- TiSi on O-terminated diamond(110): r2SCAN areal energy density of the interface -3.01 J m-2